| crystal | system | functional | remark | result |
|---|---|---|---|---|
| borophosphosilicate glass with three B and two P to 14 Si (modelled as Si28B6P4O75) | reaction P-O + H2 → P-H + H-O of one molecule with one P-O bond, at one 1.58 Å bond picked for a low transition state, with the attacked P bonded to 4 O, and the leaving O to 1 P and 1 Si at an angle of 122° to the bond | r²SCAN on r²SCAN+rVV10 geometries | not checked against measurements; the glass is a bond-switching model | energy of the molecular precursor state relative to the gas-phase molecule plus the empty glass 0.03 eV |
| gas-phase reaction MoI4 → MoI3 + I | - | a collision-limit estimate on ωB97M(2)//PBE0-D3(BJ) | not checked against measurements | log10 k_∞ (s⁻¹), upper bound, 200 °C -8.3; log10 k_∞ (s⁻¹), upper bound, 300 °C -3.8; log10 k_∞ (s⁻¹), upper bound, 400 °C -0.7 |
| otherwise hydrogen-covered silicon (001)-(2×1) surface | reaction SiHCl(g) → SiHCl* (addition to dangling bonds; the Si atom bridges the two sites) at the two atoms of one dimer (bare Ge and bare Ge), 2.36 nm² slab cell | r²SCAN+rVV10 | not checked against measurements; other bonds change too | product energy referenced to the separated reactants -2.13 eV |
| W on Mo's site beside O on S's site in free-standing monolayer 2H-MoS2 | - | HSE | not checked against measurements | formation energy when neutral (from bcc W, O2 gas, bcc Mo and α-S) -0.93 eV |
| the aqueous cleavage of the Si-O bond of Si(OH)3-OH by H2SO4 | 3 further explicit waters, etchant at 1 mol/L, its parts already together, associative path | PBE0-D3(BJ)/SMD//B3LYP-D4 | this method missed its lab check; the change with temperature is unreliable | lg(k/s⁻¹) per bond from Eyring theory at 80 °C and c(preassociated etchant) = 1 mol/L 3.8; lg(k/s⁻¹) per bond from Eyring theory at 160 °C and c(preassociated etchant) = 1 mol/L 3.6 |
| CoSi2(111) (bare, Si-Co-Si termination) | O atom (bonded to 2 Si of the surface) of reacted O3 (split into 2 × O (on Si) and O (on Co and Si)), adsorption density 0.91 nm⁻² | PBEsol ΔSCF on r²SCAN+rVV10 geometries | its lab check passed, but had no case like this; other products may be lower | oxygen 1s electron binding energy below the Fermi level after calibration against a single experimental peak 531.09 eV |
| sublimation 1/2 In2(C7H13N2)2(Me)4(s) → InC9H19N2(g) (C7H13N2 has SMILES CC(C)[N-]C1=NCCC1) | P21/c molecular solid, 2 f.u. in each primitive cell, hypothetical packing borrowed from the analogous aluminum compound | PBE0-D4//rev-vdW-DF2 | the same calculation in rev-vdW-DF2 missed its lab check on differences between like compounds; the real compound may be bridged, and far less volatile | energy of sublimation in the static-lattice approximation 108.1 kJ/mol; enthalpy of sublimation at 298 K, estimated as the static sublimation energy minus 2RT 103.2 kJ/mol |
| C2/m-CuAl(010)/Cl (7.4 nm⁻²)/C2/m-CuAl(010) stack | stack given from the bottom upwards, close-packed rows aligned | LAK + Landauer transport | the same calculation in r2SCAN missed its lab check on sharp joins of pure metals; an idealized interface; a lower structure may exist | RA product 26.3 fΩ m²; average probability of electron reflection 94.3 %; Landauer conductance per unit cross-sectional area 0.03588 ×10¹⁵ S/m² |